crystal & case & functional & remark & harmonic wavenumber [cm-1] \\
\hline
amorphous SiO$_{2}$ with 4.1 OH/nm² & band of the O-C stretch of CH3 bonded to O (the 2nd highest in wavenumber of 3 such; one mode per cell) at the reacting site before the step O-H* + O-Hf(OMe)3* → (O)2Hf(OMe)2* + MeOH (earlier: Hf(OMe)4 monomer binds at O-H and loses OMe as MeOH), supercell cross-section 1.5 nm² & DFT (PBEsol) & such values missed their lab check in r2SCAN+rVV10; one small patch, and a learned potential made the glass & 1159 \\